crystal & symmetry & theory & volume per atom [Å^3/atom] \\
\hline
CaMgAgLa & F$\bar{4}$3m, no. 216 & PET-OMat-S (machine-learned potential) & 29 \\